Simulation summary

r²SCAN run on hexagonal carborundum in #186, 6H polytype (remark: on a k-mesh that may miss the band edges) finished: calculated band gap energy Eg = 2.40 eV; vs measured: SiC (6H, P63mc): band gap 2.9 eV
HSE06 on r²SCAN geometries run on indium monophosphide in #216, ordered substitutional alloy with Mn occupying 1/8 of the In sites, neutral In7MnP8 cell of symmetry F-43m, in tension along [111], other stresses relaxed (remark: on a coarse k-mesh that may miss the band edges) finished: HOMO–LUMO gap at the maximum r2SCAN stress (zero if the dopant introduces carriers) = 0.00 eV
HSE06 on r²SCAN geometries run on AlP in F-43m, in tension along [100], other stresses relaxed (remark: past the first instability in r2SCAN; on a coarse k-mesh that may miss the band edges) finished: band gap at the r2SCAN maximum stress = 0.00 eV
HSE06 on r²SCAN geometries run on orthorhombic zirconium(IV) oxide in #29, polar orthorhombic structure, axes b < c < a, in tension along [010], other stresses relaxed (remark: on a coarse k-mesh that may miss the band edges) finished: band gap at the r2SCAN maximum stress = 4.78 eV
r²SCAN run on trigonal trisilicon tetranitride in #159, α-Si3N4-type structure, in shear on (11-20) along [0001], other stresses relaxed (remark: the indices depend on the axes' setting, which may be turned 180° about c from the usual one; on a k-mesh that may miss the band edges) finished: calculated bandgap under a shear strain of 0% = 5.34 eV, calculated bandgap under a shear strain of 1.4% = 5.30 eV, calculated bandgap under a shear strain of 3.5% = 5.22 eV, calculated bandgap under a shear strain of 7% = 5.01 eV, calculated bandgap under a shear strain of 10.5% = 4.75 eV, calculated bandgap under a shear strain of 14% = 4.46 eV
r²SCAN run on monoclinic gallium sesquioxide in #12, (100) cleavage through a layer of interstitial H, β-gallia-type structure, axes b < c < a, β = 104°, 5.64 H per nm² or 1 per primitive cell of the plane, neutral cell, cut between atomic planes 1.83 Å apart, with O outermost on both sides (remark: on a k-mesh that may miss the band edges) finished: calculated band-gap energy at an unrelaxed cleavage opening of 2.2 Å = 0.00 eV
r²SCAN run on Ge in Fd-3m, ordered alloy with Sn on 1 of 16 Ge sites, neutral Ge15Sn cell of symmetry R3m, in tension along [111], other stresses relaxed (remark: on a k-mesh that may miss the band edges) finished: calculated band gap at 12.5% tensile strain (highest occupied to lowest unoccupied level, zero if the solute adds carriers) = 0.00 eV, calculated band gap at 15% tensile strain (highest occupied to lowest unoccupied level, zero if the solute adds carriers) = 0.00 eV, calculated band gap at 17.5% tensile strain (highest occupied to lowest unoccupied level, zero if the solute adds carriers) = 0.00 eV, calculated band gap at 20% tensile strain (highest occupied to lowest unoccupied level, zero if the solute adds carriers) = 0.00 eV
HSE06 on r²SCAN geometries run on ZnTe in F-43m, in shear on (111) along [1-10], other stresses relaxed (remark: on a coarse k-mesh that may miss the band edges) finished: band gap at the r2SCAN maximum stress = 0.54 eV
r²SCAN run on hexagonal gallium mononitride in #186, (10-10) cleavage through a layer of interstitial H, wurtzite structure, 3.02 H per nm² or 1 per 2 primitive cells of the plane, neutral cell, cut between atomic planes 1.84 Å apart, with Ga and N outermost on both sides, with H in the crystal before cleaving (remark: on a k-mesh that may miss the band edges) finished: calculated energy gap Eg with any defect-induced states included = 0.00 eV
HSE06 on r²SCAN geometries run on tetragonal silicon(IV) oxide in #92, α-cristobalite structure, in shear on (010) along [100], other stresses relaxed (remark: past the first instability in r2SCAN; on a coarse k-mesh that may miss the band edges) finished: band gap at the r2SCAN maximum stress = 5.30 eV